Task: estimate the RPBE on r2SCAN+rVV10 geometries result for a short-circuited Rh(111)/Hf$_{0.5}$Zr$_{0.5}$O$_2$(111)/Rh(111) capacitor with the film in the ferroelectric Pca2_1 phase (6 cation planes thick, ordered alloy, fcc Rh strained to fit the film, abrupt single-domain model, polarization counted from cubic fluorite, with 1/2 F added for each outermost cation at its top interface) (remark: not checked against measurements).
Answer: energy difference between the polarities (polarized up minus down) 0.08 J/m²

Q: What does PBEsol with a finer k-mesh on r2SCAN+rVV10 geometries give for a shorted capacitor of polar (Pca21) Hf0.5Zr0.5O2 (001) on Ti-ended TiN(111) and under Al(111) (8 cation planes thick, ordered alloy, rock-salt TiN and fcc Al strained to fit the film, abrupt single-domain model, polarization counted from cubic fluorite) (remark: not checked against measurements; the top electrode is strained by up to 6.9%; an electrode reconstructed)?
A: The energy difference between the polarities (polarized up minus down) is -0.34 J/m².

Q: What does PBEsol with a finer k-mesh on r2SCAN+rVV10 geometries give for a shorted capacitor of polar (Pca21) Hf0.5Zr0.5O2 (001) on Ti-ended TiN(111) and under Ta(110) (8 cation planes thick, ordered alloy, rock-salt TiN and bcc Ta strained to fit the film, abrupt single-domain model, polarization counted from cubic fluorite) (remark: not checked against measurements)?
A: The energy difference between the polarities (polarized up minus down) is -0.15 J/m².

Task: estimate the PBEsol on r2SCAN+rVV10 geometries result for a zero-bias junction of FE Hf$_{0.5}$Zr$_{0.5}$O$_2$(001) (Pca2_1) with O-terminated RuO$_2$(100) on both sides (8 cation planes thick, ordered alloy, rutile RuO2 strained to fit the film, abrupt single-domain model, polarization counted from cubic fluorite, with 1/2 O removed and 1/2 F added for each outermost cation at its top interface) (remark: not checked against measurements; an electrode reconstructed; an energy is sensitive to spin).
Answer: energy difference between the polarities (polarized up minus down) 0.30 J/m²

Task: estimate the RPBE on r2SCAN+rVV10 geometries result for a short-circuited Mo(110)/Hf$_{0.5}$Zr$_{0.5}$O$_2$(001)/Mo(110) capacitor with a polar Pca2_1 film (8 cation planes thick, ordered alloy, bcc Mo strained to fit the film, abrupt single-domain model, polarization counted from cubic fluorite, with V in place of all the outermost cations and 1/2 O added for each outermost cation at its top interface) (remark: not checked against measurements).
Answer: energy difference between the polarities (polarized up minus down) -0.51 J/m²

Task: estimate the PBEsol with a finer k-mesh on r2SCAN+rVV10 geometries result for a polar tetragonal (P4mm) PbZr$_{0.5}$Ti$_{0.5}$O$_3$(001) slab between the (001) faces of two short-circuited palladium electrodes (16 cation planes thick, ending in (Zr,Ti)O2 below and PbO above, ordered alloy, fcc Pd strained to fit the film, single domain) (remark: not checked against measurements; an interface reacted).
Answer: energy difference between the polarities (polarized up minus down) -0.98 J/m²

Task: estimate the RPBE on r2SCAN+rVV10 geometries result for a shorted capacitor of wurtzite Al0.67Sc0.33N (0001) on Pt(111) and under Nb-ended NbN(111) (8 cation planes thick, ordered alloy with zigzag chains of the rarer cation, fcc Pt and rock-salt NbN strained to fit the film, abrupt single-domain model) (remark: not checked against measurements; the top electrode is strained by up to 5.0%).
Answer: energy difference between the polarities (polarized up minus down) 2.64 J/m²

Q: What does spin-polarized r2SCAN+rVV10 on geometries relaxed without spin give for a shorted metal/ferroelectric/metal capacitor with a tetragonal PbTiO$_3$ (001) film (space group P4mm) between a SrO-ended SrRuO$_3$(001) bottom contact and a Pd(001) top contact (17 cation planes thick, ending in TiO2, cubic perovskite SrRuO3 and fcc Pd strained to fit the film, abrupt single-domain model) (remark: not checked against measurements)?
A: The energy difference between the polarities (polarized up minus down) is 0.32 J/m².